DFT results

a film of cubic Cu(100) on tetragonal Bi2MgO6(100) was studied in r2SCAN+rVV10 (remark: this method failed a lab check: work of separation), where its work of separation (WoS) equals 2.97 J m⁻².